Task: estimate the DFT-r2SCAN result for VBa2Se3F2 (space group Pnma, No. 62).
Answer: conduction-band effective mass 6.90 m0

Task: estimate the r2SCAN+U result for NiCu2O4 (space group C2/m, No. 12).
Answer: conduction-band effective mass 1.60 m0

Q: What does DFT-r2SCAN give for SnF3 (space group P42/mcm, No. 132)?
A: The conduction-band effective mass is 0.56 m0.

Q: What does r2SCAN+rVV10 give for C10H8N2O7P2Sn3 (space group P-1, No. 2)?
A: The conduction-band effective mass is 4.00 m0.

Task: estimate the DFT-r2SCAN result for BaY2F8 (space group C2/m).
Answer: conduction-band effective mass 1.30 m0

Task: estimate the r2SCAN+rVV10 result for trigonal Te.
Answer: conduction-band effective mass 0.09 m0
In the lab, it shows an electron mass of 0.08 m_e (density-of-states).

Q: What does DFT-r2SCAN give for NaLi2AsF6 (space group R3)?
A: The conduction-band effective mass is 1.60 m0.

Task: estimate the r2SCAN+U result for CaNiO3 (space group P63mc).
Answer: conduction-band effective mass 3.00 m0